Ga$_3$Ir$_2$NiZr$_2$Hf (011) in Amm2, Ga termination above ZrNiGa, Ga, Ir and Hf by DFT (r2SCAN) -> work function φ 4.29 eV
L10 GaMn (100), Mn termination above Ga by DFT (r2SCAN) -> work function φ 3.81 eV
Al$_3$NiZr$_2$ (10$\bar{1}$1) in R$\bar{3}$m, Zr termination above Al by DFT (r2SCAN) -> work function φ 3.65 eV
Fe$_2$Gd$_5$B$_6$ (10$\bar{1}$1) in R$\bar{3}$m, Gd termination above 2 B and Fe by DFT (r2SCAN) -> work function φ 2.67 eV
Pd$_2$CaP$_2$ (112) in I4/mmm, P termination above CaPd$_2$ by DFT (r2SCAN) -> work function φ 4.01 eV
BaPt4Ge12 in Im-3, (211) surface, ending in Ge over Ge and BaPt2 by DFT (r2SCAN) -> work function φ 3.86 eV
BiAuZr$_6$ (100) in Pm$\bar{3}$, Zr termination above Zr$_2$Au by DFT (r2SCAN) -> work function φ 3.37 eV
Tc$_2$Tb (0001) in P6$_3$/mmc, a half layer of Tc termination above Tb by DFT (r2SCAN) -> work function φ 2.70 eV
ordered InSb$_{0.75}$As$_{0.25}$ (111) in P$\bar{4}$3m, 3 In termination above Sb$_3$As by r2SCAN+rVV10 -> work function φ 4.44 eV
CuTi$_2$ (103) in I4/mmm, CuTi2 termination above CuTi2 by DFT (r2SCAN) -> work function φ 4.24 eV
FeHfSi (100) in Pnma, Hf termination above a half layer of Hf and Fe by DFT (r2SCAN) -> work function φ 3.41 eV
anti-rutile Ti$_2$N (001), a half layer of Ti$_2$N termination above Ti$_2$N by DFT (r2SCAN) -> work function φ 2.95 eV
La2Mg4PtAg in Amm2, (001) surface, ending in half a plane of La over 2 Mg and Ag by DFT (r2SCAN) -> work function φ 2.95 eV
Al$_5$Ni$_2$La (100) in Immm, Al5Ni2La termination above Al5Ni2La by DFT (r2SCAN) -> work function φ 4.35 eV
WTi (011) in P2$_1$/m, Ti termination above W by DFT (r2SCAN) -> work function φ 4.00 eV
ZnPtSr (001) in Pnma, Zn termination above Pt by DFT (r2SCAN) -> work function φ 3.58 eV
PtAgF$_6$ (10$\bar{1}$) in P$\bar{1}$, a half layer of F termination above F by DFT (r2SCAN) -> work function φ 8.32 eV
Sn$_4$RuMg (110) in I4/mcm, Sn termination above MgRu by DFT (r2SCAN) -> work function φ 4.12 eV
Heusler InHfAu$_2$ (100), a half layer of Au termination above HfIn by DFT (r2SCAN) -> work function φ 4.53 eV
In$_2$Au$_2$CaBa (0001) in P$\bar{3}$m1, a half layer of Ba termination above AuIn by DFT (r2SCAN) -> work function φ 1.69 eV
Pd$_5$MgAs (001) in P4/mmm, a half layer of As termination above 2 Pd by DFT (r2SCAN) -> work function φ 5.06 eV
RhMgGd$_4$ (100) in F$\bar{4}$3m, 2 Rh termination above 2 Gd by DFT (r2SCAN) -> work function φ 3.24 eV
CrTi$_4$C$_5$ (10$\bar{1}$1) in R$\bar{3}$m, a half layer of Ti termination above a half layer of C, Ti, C, a half layer of Ti and C by DFT (r2SCAN) -> work function φ 3.90 eV
Pd8Al21 in I41/a, (101) surface, ending in Al over PdAl3 by DFT (r2SCAN) -> work function φ 4.32 eV
Hf2Zr2C3 in C2/m, (20-1) surface, ending in Zr over C by DFT (r2SCAN) -> work function φ 3.62 eV
NaCl-type HfC (111), a half layer of Hf termination above C by DFT (r2SCAN) -> work function φ 2.91 eV; vs experiment: HfC (Fm-3m): work function = 3.47 eV (298 K)
Cu$_2$UGe$_2$ (103) in I4/mmm, Cu termination above Ge by DFT (r2SCAN) -> work function φ 3.98 eV
Cr$_2$LaSi$_2$C (101) in P4/mmm, CrC termination above Si by DFT (r2SCAN) -> work function φ 4.56 eV
BiNd$_2$N (100) in P4/nmm, BiNd2N termination above BiNd2N by r2SCAN+rVV10 -> work function φ 3.11 eV
PtCu2Zn in P4/mmm, (100) surface, ending in CuZn over PtCu by DFT (r2SCAN) -> work function φ 4.20 eV
YBCO6.5 (Ba₄Y₂Cu₆O₁₃) in Pmmm, No. 47, (010) surface plane, top layer BaYO₂ (out of Ba₂YO₂), then Cu₃O₄ by DFT (r2SCAN) -> work function φ 2.94 eV
Zr4NiN2 in Cmcm, (100) surface, ending in Zr4NiN2 over Zr4NiN2 by DFT (r2SCAN) -> work function φ 3.30 eV